compound	space group	method	remark	top zone-centre optical mode [cm-1]
BaRh2O6	#162	PBEsol	without LO-TO splitting	655